Computed values

formula & system & functional & local spin population from Voronoi analysis [electrons] & l = 0 projected spin population in the atom's PAW sphere [electrons] & PAW-sphere p spin population of the atom [electrons] & d contribution to the site's PAW-sphere spin magnetisation [electrons] \\
\hline
silicon-I & N interstitial, charge 0, spin 1/2, about Cs symmetry, nucleus: Si with 1 N at 1.73 Å and 3 Si at 2.29 to 2.65 Å, with the most spin & HSE06 & 0.424 & 0.021 & 0.147 & 0.002 \\